Computed values

crystal	space group	case	method	remark	result
tetragonal intermetallic BaSr2In	I4/mmm, #139	-	HSE06 hybrid DFT	-	min. optical phonon freq. at Γ (imag. as negative) 46.06 1/cm
tetragonal yttrium copper phosphide YCu3P	I4mm, #107	-	PET-OMAD-S (machine-learned potential)	-	bulk modulus K 117 GPa
hexagonal Ba3B2Sn3O12	P-62m, #189	-	WC	doubtful: it includes the strain energy of another functional's geometry	ΔE_f -2.34 eV per atom
cubic barium iron tantalum oxide Ba2FeTaO6	Fm-3m, #225	-	PET-OMat-S (machine-learned potential)	not the ground state	min. optical phonon freq. at Γ (imag. as negative) 119.3 1/cm
Zr2NTe	P63/mmc	-	TM	-	ΔE_f -1.33 eV per atom
monoclinic potassium yttrium bismuth sulfide K2YBiS4	P2/m, #10	uniaxial [100] strain of +1.5%	evGW0@PBEsol	-	calculated bandgap energy 3.23 eV
Hf2NbAlC4	Pmmm	-	DFT (PBEsol)	-	calculated density 9.572 g/cm^3; mean nearest-neighbor separation 2.231 Å; unit cell dimension a 3.195 Å; cell parameter along the b axis 4.461 Å; lattice constant c 6.390 Å; average distance from the Nb site to its 6 nearest neighbors 2.235 Å
hexagonal intermetallic NbNi6Al	P-6m2, #187	-	DFT (PBEsol)	without LO-TO splitting	highest Γ-point phonon frequency 320 1/cm